Simulation summary

rev-vdW-DF2 gives the reaction CO* → C* + O* on Rh(111) precovered with 4.0 CHC per nm² (1.01 nm² cell) (remark: the barrier may be too high, as the path starts above the reactants' lowest state; the surface itself rearranges; the layer rearranges into a higher form than its reference, and a lower one may exist) a length of the breaking C-O bond in the transition state of 1.97 Å, an absolute value of the transition-state imaginary frequency, frozen slab of 389 cm-1, a net atomic Bader charges summed over the adsorbate in the transition state of -0.94 e and a change in forward activation energy on including zero-point energy of -0.05 eV.

rev-vdW-DF2 gives breakdown of HCOOH already adsorbed on molybdenum (111) into HCO* and OH* a length of the breaking C-O bond in the transition state of 1.86 Å, an absolute value of the transition-state imaginary frequency, frozen slab of 308 cm-1, a net atomic Bader charges summed over the adsorbate in the transition state of -1.07 e and a change in forward activation energy on including zero-point energy of -0.05 eV.

rev-vdW-DF2 predicts that the reaction OC(O)CC(O)CF2O* → CF2C(O)CC(O)O* + O* on Cu(111) has a length of the breaking C-O bond in the transition state of 2.36 Å, an absolute value of the transition-state imaginary frequency, frozen slab of 93 cm-1, a net atomic Bader charges summed over the adsorbate in the transition state of -2.17 e and a change in forward activation energy on including zero-point energy of -0.03 eV.

rev-vdW-DF2 gives the reaction CO* → C* + O* on Ru(0001) a length of the breaking C-O bond in the transition state of 1.77 Å, an absolute value of the transition-state imaginary frequency, frozen slab of 498 cm-1, a net atomic Bader charges summed over the adsorbate in the transition state of -1.10 e and a change in forward activation energy on including zero-point energy of -0.09 eV.

rev-vdW-DF2 predicts that the loss of one O atom from adsorbed CHCO to the Ir(211) surface, leaving CHC* and O* has a length of the breaking C-O bond in the transition state of 2.00 Å, an absolute value of the transition-state imaginary frequency, frozen slab of 415 cm-1, a net atomic Bader charges summed over the adsorbate in the transition state of -1.00 e and a change in forward activation energy on including zero-point energy of -0.05 eV.